Relaxed structures from a DFT study of interstitial N at the C core of the 90° Shockley partial in SiC (F-43m)

They can include metastable forms and reference structures, such as a clean host or a free molecule. Learned potentials proposed many of the starting structures, and made any amorphous part.

The defect in the dipole's cell (C288NSi288, charge -3), relaxed in r2SCAN:
577
Lattice="15.0888 -15.1411 0.0158 16.9147 15.1411 -0.0209 0 0 12.3218" pbc="T T T"
Si 17.457 -12.283 0.011
C 12.053 -10.415 0.012
Si 13.832 -9.777 0.01
C 8.44 -7.881 0.018
C 13.819 -7.884 0.007
Si 15.603 -7.252 0.006
C 15.637 -5.367 0.007
C 20.922 -5.386 0.004
Si 22.697 -4.777 0.02
Si 6.603 -4.696 0.01
Si 12.089 -4.714 0.003
Si 17.423 -4.732 0.004
C 22.734 -2.917 0.029
C 27.85 -2.915 -0.002
C 6.527 -2.802 0.006
C 12.192 -2.827 0.001
C 17.522 -2.847 0.006
Si 2.877 -2.196 0.009
Si 14.029 -2.201 0.004
Si 24.47 -2.189 0.015
C 2.62 -0.307 0.031
C 14.289 -0.317 0.005
Si 0.815 0.322 0.002
Si 6.055 0.362 0.016
C 16.279 2.211 0
C 21.668 2.166 0
C 27.266 2.159 0.012
Si 18.079 2.842 0.001
Si 29.039 2.83 -0.003
Si 12.83 2.893 -0.001
C 18.156 4.737 0.001
C 23.544 4.689 0.03
C 12.87 4.761 0.002
Si 25.348 5.332 0.006
Si 14.634 5.373 -0.001
Si 19.951 5.356 0.006
C 9.34 7.242 -0.008
C 14.639 7.254 -0.001
C 19.968 7.257 0.001
Si 11.104 7.856 0.01
Si 16.403 7.886 -0.005
Si 21.758 7.888 0.005
C 11.082 9.716 0.03
C 16.366 9.775 -0.011
C 21.733 9.792 -0.006
Si 12.825 10.36 -0.006
Si 18.13 10.409 -0.011
C 18.034 12.299 -0.019
Si 10.917 0.491 0.139
Si 23.524 2.762 0.07
C 25.182 -0.427 0.754
Si 8.82 0.501 1.165
C 26.661 -0.48 1.383
C 13.055 -12.935 1.548
C 14.738 -10.405 1.549
C 20.031 -10.366 1.53
Si 16.504 -9.768 1.548
C 11.127 -7.887 1.548
C 16.488 -7.885 1.546
C 21.776 -7.881 1.536
Si 12.925 -7.251 1.55
Si 23.548 -7.287 1.545
Si 18.258 -7.246 1.543
C 12.961 -5.355 1.549
C 18.286 -5.368 1.544
C 7.549 -5.297 1.548
Si 9.367 -4.662 1.511
Si 14.766 -4.728 1.546
Si 20.062 -4.748 1.542
C 20.139 -2.868 1.543
C 9.408 -2.736 1.45
Si 21.919 -2.277 1.547
Si 26.953 -2.333 1.544
Si 11.338 -2.154 1.526
Si 16.683 -2.203 1.546
C 22.166 -0.38 1.504
C 16.91 -0.317 1.542
Si 18.72 0.314 1.523
Si 30.189 0.311 1.513
C 3.262 2.23 1.533
C 13.65 2.217 1.541
C 18.951 2.206 1.54
C 8.45 2.317 1.465
Si 15.429 2.847 1.542
Si 20.784 2.815 1.547
Si 4.984 2.906 1.516
Si 10.205 2.944 1.524
C 15.499 4.737 1.54
C 20.843 4.72 1.55
C 26.242 4.67 1.542
C 10.222 4.794 1.535
Si 6.699 5.405 1.506
Si 11.994 5.378 1.539
Si 17.278 5.367 1.541
C 11.992 7.241 1.545
C 17.294 7.261 1.537
C 22.666 7.257 1.549
Si 13.751 7.871 1.538
Si 19.074 7.892 1.539
C 13.718 9.747 1.536
C 19.044 9.79 1.532
Si 15.465 10.393 1.529
Si 20.823 10.43 1.533
C 15.378 12.279 1.517
Si 17.114 12.929 1.52
C 16.901 14.821 1.519
Si 14.814 -12.293 1.55
Si 11.127 -9.802 1.552
Si 7.543 -7.231 1.558
C 23.541 -5.444 1.553
Si 25.282 -4.801 1.591
C 25.235 -2.956 1.635
C 3.828 -2.811 1.554
C 14.87 -2.84 1.551
Si 5.614 -2.144 1.568
C 5.34 -0.256 1.612
C 11.758 -0.3 1.591
Si 3.485 0.344 1.563
Si 13.504 0.325 1.563
Si 26.262 2.731 1.558
Si 22.651 5.335 1.57
C 24.367 2.133 1.665
Si 23.916 0.248 1.903
C 9.095 -0.279 2.893
Si 8.603 -2.108 3.022
C 29.312 -0.336 3.017
Si 21.335 0.269 3.034
Si 27.449 0.265 2.968
Si 7.582 2.947 3.014
C 7.581 4.801 3.041
Si 14.469 12.913 3.048
C 15.717 -12.926 3.089
Si 17.465 -12.284 3.093
C 12.051 -10.42 3.089
C 17.395 -10.401 3.087
Si 13.832 -9.778 3.088
Si 19.149 -9.756 3.081
C 8.44 -7.882 3.097
C 13.821 -7.887 3.087
C 19.13 -7.886 3.082
Si 15.603 -7.252 3.085
Si 20.894 -7.268 3.078
Si 10.235 -7.229 3.085
C 15.64 -5.366 3.085
C 20.9 -5.414 3.083
C 10.255 -5.305 3.072
Si 22.667 -4.84 3.084
Si 12.078 -4.705 3.087
Si 17.426 -4.729 3.083
Si 6.654 -4.637 3.094
C 22.67 -3.017 3.087
C 27.856 -2.914 3.084
C 12.16 -2.808 3.098
C 17.528 -2.847 3.084
C 6.645 -2.67 3.092
Si 2.872 -2.198 3.087
Si 14.021 -2.192 3.094
Si 19.317 -2.219 3.081
C 2.63 -0.306 3.087
C 14.291 -0.313 3.118
C 19.537 -0.331 3.068
Si 0.83 0.323 3.071
Si 10.872 0.346 3.092
Si 16.091 0.321 3.097
C 11.017 2.237 3.059
C 16.283 2.213 3.083
C 21.652 2.163 3.106
C 27.25 2.167 3.068
C 5.823 2.352 3.068
Si 12.796 2.849 3.075
Si 18.082 2.845 3.081
Si 29.032 2.823 3.061
C 12.851 4.731 3.078
C 18.16 4.74 3.081
C 23.542 4.694 3.133
Si 25.347 5.331 3.087
Si 9.346 5.399 3.07
Si 14.624 5.36 3.079
Si 19.955 5.363 3.087
C 14.634 7.242 3.077
C 9.339 7.252 3.077
C 19.977 7.271 3.081
Si 11.108 7.852 3.085
Si 16.4 7.88 3.076
Si 21.77 7.906 3.084
C 11.089 9.705 3.098
C 16.365 9.77 3.07
C 21.763 9.832 3.074
Si 12.828 10.354 3.079
Si 18.127 10.406 3.07
C 18.032 12.296 3.061
Si 24.357 -2.346 3.213
Si 6.018 0.501 3.216
Si 23.522 2.771 3.19
C 23.835 -0.512 3.727
Si 8.111 0.508 4.25
C 22.302 -0.497 4.422
C 26.765 -0.383 4.527
C 8.439 2.32 4.549
C 13.042 -12.939 4.624
Si 14.808 -12.298 4.629
C 14.734 -10.409 4.629
C 20.03 -10.362 4.63
Si 11.146 -9.779 4.631
Si 16.502 -9.77 4.627
C 11.137 -7.875 4.624
C 16.486 -7.886 4.626
C 21.777 -7.879 4.619
Si 23.548 -7.281 4.632
Si 7.543 -7.231 4.638
Si 12.931 -7.247 4.625
Si 18.255 -7.248 4.623
C 12.967 -5.354 4.623
C 18.283 -5.373 4.624
C 23.544 -5.429 4.637
C 7.549 -5.301 4.633
Si 20.057 -4.759 4.622
Si 9.364 -4.666 4.622
Si 14.771 -4.727 4.627
C 20.133 -2.888 4.623
C 3.81 -2.829 4.623
C 14.881 -2.844 4.627
C 9.401 -2.737 4.62
Si 21.906 -2.325 4.61
Si 26.966 -2.278 4.606
Si 16.693 -2.202 4.624
Si 5.579 -2.146 4.629
C 16.934 -0.317 4.627
Si 3.422 0.336 4.647
Si 13.437 0.337 4.649
Si 18.734 0.318 4.614
Si 30.167 0.308 4.573
C 3.255 2.23 4.623
C 13.638 2.22 4.622
C 18.946 2.21 4.623
Si 15.426 2.845 4.621
Si 20.77 2.824 4.628
Si 26.338 2.807 4.636
Si 4.98 2.912 4.62
Si 10.199 2.898 4.598
C 15.497 4.736 4.621
C 20.839 4.727 4.63
C 26.278 4.713 4.622
C 10.217 4.765 4.606
Si 6.7 5.403 4.592
Si 11.989 5.365 4.618
Si 17.278 5.365 4.621
C 11.991 7.229 4.621
C 17.292 7.258 4.618
C 22.663 7.264 4.631
Si 13.751 7.861 4.617
Si 19.071 7.887 4.62
C 13.722 9.734 4.612
C 19.039 9.783 4.612
Si 15.465 10.393 4.607
Si 20.818 10.422 4.613
C 15.378 12.283 4.594
Si 17.115 12.931 4.599
C 16.902 14.824 4.587
Si 25.304 -4.83 4.654
C 25.283 -2.981 4.689
Si 11.296 -2.155 4.655
C 5.166 -0.282 4.682
C 11.574 -0.27 4.696
C 24.56 2.142 4.734
Si 22.643 5.345 4.651
Si 25.012 0.251 4.908
C 7.827 -0.283 5.96
C 27.857 -2.925 6.143
Si 8.325 -2.138 6.095
C 19.627 -0.334 6.112
C 29.37 -0.342 6.124
Si 21.496 0.267 6.066
Si 27.571 0.256 6.073
C 21.685 2.165 6.141
C 5.874 2.257 6.145
Si 7.591 2.933 6.102
C 7.579 4.789 6.127
Si 9.347 5.386 6.145
Si 12.831 10.348 6.148
C 18.034 12.3 6.144
Si 14.475 12.904 6.132
C 15.709 -12.926 6.172
Si 17.458 -12.282 6.173
C 12.053 -10.417 6.171
C 17.394 -10.396 6.169
Si 13.833 -9.777 6.171
Si 19.147 -9.738 6.162
C 8.441 -7.882 6.178
C 13.82 -7.884 6.168
C 19.135 -7.867 6.163
Si 15.604 -7.25 6.168
Si 10.237 -7.242 6.164
Si 20.905 -7.249 6.16
C 15.641 -5.365 6.167
C 20.925 -5.378 6.165
C 10.269 -5.33 6.152
Si 22.699 -4.782 6.178
Si 6.602 -4.696 6.172
Si 12.089 -4.714 6.164
Si 17.428 -4.728 6.166
C 22.756 -2.899 6.178
C 6.527 -2.802 6.168
C 12.193 -2.827 6.162
C 17.535 -2.843 6.165
Si 2.877 -2.195 6.172
Si 14.031 -2.2 6.165
Si 19.334 -2.215 6.157
C 2.619 -0.307 6.195
C 14.293 -0.315 6.167
Si 0.813 0.322 6.168
Si 16.094 0.324 6.159
Si 6.055 0.362 6.177
C 16.281 2.213 6.163
C 27.269 2.154 6.164
C 11.072 2.34 6.153
Si 18.081 2.842 6.163
Si 23.538 2.755 6.218
Si 29.041 2.828 6.155
Si 12.829 2.894 6.16
C 18.156 4.737 6.164
C 23.548 4.684 6.188
C 12.869 4.76 6.161
Si 25.349 5.331 6.166
Si 14.633 5.373 6.161
Si 19.951 5.356 6.168
C 9.34 7.239 6.153
C 14.638 7.253 6.16
C 19.968 7.257 6.163
Si 11.11 7.839 6.161
Si 16.402 7.886 6.157
Si 21.757 7.889 6.169
C 11.091 9.691 6.172
C 16.366 9.775 6.151
C 21.732 9.793 6.157
Si 18.129 10.409 6.151
Si 24.535 -2.345 6.278
Si 10.916 0.491 6.3
C 25.078 -0.525 6.659
Si 8.82 0.5 7.327
C 26.594 -0.509 7.453
C 9.408 -2.736 7.611
C 8.45 2.316 7.626
C 13.05 -12.937 7.709
Si 14.81 -12.295 7.712
C 14.736 -10.407 7.71
C 20.031 -10.366 7.691
Si 11.126 -9.806 7.712
Si 16.503 -9.768 7.709
C 11.127 -7.89 7.708
C 16.489 -7.884 7.707
C 21.774 -7.882 7.697
Si 12.925 -7.253 7.71
Si 23.544 -7.291 7.708
Si 7.543 -7.233 7.719
Si 18.259 -7.243 7.705
C 12.962 -5.355 7.709
C 18.291 -5.365 7.705
C 23.541 -5.445 7.715
C 7.549 -5.299 7.708
Si 25.305 -4.871 7.746
Si 9.368 -4.663 7.672
Si 14.768 -4.728 7.707
Si 20.067 -4.742 7.707
C 20.154 -2.862 7.702
C 3.827 -2.812 7.716
C 14.875 -2.839 7.71
Si 21.934 -2.257 7.717
Si 26.97 -2.344 7.686
Si 11.338 -2.153 7.686
Si 16.692 -2.202 7.705
Si 5.614 -2.145 7.73
C 22.173 -0.362 7.664
C 16.936 -0.317 7.693
Si 3.484 0.344 7.725
Si 13.505 0.326 7.723
Si 18.762 0.311 7.673
Si 30.163 0.309 7.678
C 3.261 2.23 7.695
C 13.65 2.219 7.702
C 18.964 2.202 7.697
Si 26.263 2.719 7.71
Si 15.43 2.848 7.703
Si 20.797 2.805 7.703
Si 4.984 2.906 7.677
Si 10.204 2.943 7.685
C 15.498 4.738 7.702
C 20.848 4.713 7.706
C 26.242 4.662 7.699
C 10.221 4.792 7.697
Si 22.655 5.326 7.73
Si 6.698 5.405 7.667
Si 11.994 5.375 7.7
Si 17.278 5.366 7.703
C 11.992 7.236 7.706
C 17.293 7.261 7.699
C 22.667 7.252 7.71
Si 13.75 7.87 7.701
Si 19.073 7.891 7.701
C 13.715 9.748 7.698
C 19.043 9.789 7.694
Si 15.463 10.394 7.691
Si 20.823 10.43 7.695
C 15.374 12.28 7.678
Si 17.11 12.93 7.682
C 16.886 14.822 7.682
C 25.293 -3.054 7.79
C 5.339 -0.256 7.774
C 11.759 -0.3 7.752
C 24.382 2.088 7.801
Si 23.967 0.199 7.892
C 9.095 -0.279 9.055
Si 27.351 0.251 9.147
C 17.395 -10.401 9.248
Si 13.829 -9.783 9.249
Si 19.15 -9.755 9.242
C 13.819 -7.89 9.248
C 19.131 -7.884 9.243
Si 15.602 -7.254 9.246
Si 20.896 -7.263 9.24
Si 10.235 -7.231 9.246
C 15.64 -5.368 9.246
C 20.906 -5.406 9.245
C 10.256 -5.306 9.232
Si 12.078 -4.706 9.248
Si 17.426 -4.73 9.245
C 27.851 -2.9 9.247
C 17.53 -2.848 9.243
Si 2.869 -2.198 9.248
Si 19.324 -2.224 9.247
Si 8.603 -2.109 9.183
C 2.626 -0.306 9.247
C 19.549 -0.335 9.232
C 29.264 -0.337 9.178
Si 0.823 0.323 9.231
Si 21.351 0.276 9.225
C 11.017 2.237 9.221
C 16.287 2.211 9.241
C 27.232 2.157 9.227
C 5.824 2.352 9.229
Si 18.088 2.84 9.239
Si 29.021 2.812 9.222
Si 7.581 2.947 9.175
Si 12.795 2.851 9.237
C 12.85 4.733 9.241
C 18.162 4.737 9.24
C 7.58 4.801 9.201
Si 25.35 5.326 9.247
Si 9.345 5.399 9.232
Si 14.623 5.361 9.241
Si 19.959 5.357 9.246
C 9.339 7.25 9.238
C 14.631 7.244 9.24
C 19.978 7.266 9.24
Si 16.398 7.881 9.238
Si 21.771 7.903 9.244
C 16.362 9.771 9.232
C 21.763 9.829 9.235
Si 12.823 10.359 9.243
Si 18.125 10.406 9.231
C 18.028 12.296 9.223
Si 14.462 12.918 9.21
C 15.715 -12.926 9.25
Si 17.464 -12.283 9.254
C 12.046 -10.426 9.25
C 8.441 -7.885 9.257
Si 22.672 -4.818 9.254
Si 6.655 -4.639 9.255
C 22.696 -2.982 9.253
C 12.161 -2.808 9.257
C 6.645 -2.671 9.253
Si 24.431 -2.39 9.318
Si 14.024 -2.192 9.253
N 24.311 -0.671 9.333
C 14.297 -0.313 9.274
Si 10.873 0.346 9.252
Si 16.101 0.319 9.25
C 21.665 2.165 9.268
Si 23.537 2.739 9.345
C 23.551 4.674 9.287
Si 11.11 7.842 9.252
C 11.093 9.686 9.267
Si 6.019 0.501 9.376
Si 8.112 0.509 10.41
C 23.627 -0.631 10.681
C 22.126 -0.477 10.735
Si 30.15 0.307 10.73
C 8.439 2.32 10.71
C 16.893 14.825 10.743
C 13.035 -12.94 10.784
Si 14.804 -12.3 10.789
C 14.732 -10.411 10.79
C 20.03 -10.362 10.791
Si 11.146 -9.778 10.792
Si 16.5 -9.772 10.788
C 11.138 -7.874 10.785
C 16.483 -7.89 10.787
C 21.778 -7.879 10.779
Si 18.252 -7.252 10.785
Si 23.548 -7.276 10.793
Si 7.543 -7.233 10.798
Si 12.931 -7.247 10.786
C 12.967 -5.354 10.783
C 18.277 -5.381 10.786
C 23.546 -5.425 10.8
C 7.549 -5.302 10.793
Si 20.05 -4.765 10.787
Si 25.306 -4.823 10.825
Si 9.364 -4.666 10.783
Si 14.77 -4.728 10.787
C 25.299 -2.987 10.837
C 20.119 -2.906 10.787
C 3.81 -2.83 10.783
C 14.88 -2.845 10.786
C 9.401 -2.738 10.781
Si 21.895 -2.316 10.797
Si 26.958 -2.268 10.787
Si 11.297 -2.155 10.814
Si 16.691 -2.204 10.783
Si 5.579 -2.146 10.789
C 26.721 -0.378 10.764
C 5.166 -0.282 10.842
C 16.93 -0.32 10.785
Si 3.422 0.336 10.806
Si 13.44 0.337 10.807
Si 18.729 0.314 10.777
C 3.255 2.23 10.783
C 13.639 2.22 10.781
C 18.948 2.206 10.784
Si 15.427 2.844 10.78
Si 20.774 2.819 10.793
Si 26.334 2.813 10.799
Si 4.98 2.912 10.78
Si 10.199 2.899 10.759
C 15.497 4.735 10.78
C 20.84 4.723 10.791
C 26.282 4.718 10.784
C 10.218 4.766 10.767
Si 22.647 5.336 10.807
Si 6.7 5.404 10.753
Si 11.989 5.368 10.784
Si 17.279 5.364 10.78
C 11.989 7.233 10.791
C 17.292 7.257 10.777
C 22.665 7.259 10.789
Si 13.749 7.866 10.781
Si 19.072 7.885 10.779
C 13.717 9.742 10.778
C 19.039 9.782 10.771
Si 15.462 10.396 10.77
Si 20.818 10.421 10.773
C 15.372 12.286 10.757
Si 17.11 12.931 10.759
C 11.575 -0.271 10.855
C 24.562 2.159 10.905
Si 24.998 0.304 11.33
C 7.827 -0.283 12.121
C 15.709 -12.927 12.331
C 17.393 -10.398 12.329
Si 19.146 -9.74 12.323
C 19.133 -7.871 12.324
Si 20.903 -7.25 12.321
Si 10.237 -7.241 12.325
C 10.269 -5.33 12.313
Si 19.318 -2.223 12.319
Si 8.325 -2.138 12.255
C 19.562 -0.336 12.308
C 29.383 -0.341 12.292
Si 16.087 0.322 12.318
Si 21.39 0.266 12.28
Si 27.59 0.259 12.269
C 5.875 2.258 12.305
C 11.073 2.341 12.314
Si 7.591 2.934 12.262
C 7.58 4.79 12.287
Si 9.347 5.389 12.306
Si 14.472 12.906 12.3
